Calculated properties

Calculations on GaHgSr2 (Fm-3m, no. 225) with r2SCAN meta-GGA yield a net magnetization of 0.0 Bohr magnetons per atom.